Computed values

CdZnSSe (space group P3m1) (+0.5% biaxial strain in the (0001) plane) was studied in PBEsol, where its volume equals 24.2 Å³/atom.

InN (indium nitride) (space group #187) (initialized in the WC-type phase) was studied in PBEsol, where its theoretical band gap equals 0.00 eV. Experiment gives InN (P63mc) a band gap of 0.68 eV (300 K, direct).

Ba₂ZrTiO₆ (space group #123) (biaxially strained by -1.5% in the (001) plane) was studied in PBE, where its volume equals 13.8 Å³/atom.

Cd₃Ge (space group #225) was studied in PBEsol, where its volume equals 20.7 Å³/atom.

Within LDA, BiCl₃ (bismuth chloride) (space group #221) (ε_biax = +2% in the (001) plane, all other strains zero) is found to have a theoretical band gap of 1.07 eV.

Within PBEsol, MgCo₆Ge₆ (space group #191) is found to have a density of states within about 0.4 eV of the Fermi level of 0.637 states/eV per atom.

MnFe₂Co (space group #47) (-0.75% axial strain in the [100] direction) was studied in MACE-MPA-0 (machine-learned potential), where its energy relative to the unstrained cell equals 0.227 meV/atom and its uniaxial stress, positive in tension equals -0.846 GPa.

Within r2SCAN, MoGa (space group #198) is found to have an energy of formation of 0.06 eV/atom.

Within PBE, Zr₂WC₃ (space group #139) is found to have a density of states within about 0.2 eV of the Fermi level of 0.370 states/eV per atom.

Within PET-OMat-S (machine-learned potential), Zn₄TeSe₃ (space group #215) (remark: without LO-TO splitting) is found to have a top optical phonon of 191 cm-1.

2H-silicon carbide (space group #186) (+0.5% axial strain in the [0001] direction) was studied in MACE-MPA-0+D3(BJ) (machine-learned potential), where its energy relative to the unstrained cell equals 0.484 meV/atom and its uniaxial stress, positive in tension equals 2.957 GPa.

TlGaPAs (space group #17) was studied in PBEsol, where its energy relative to the Pmm2 order equals -0.108 meV/atom.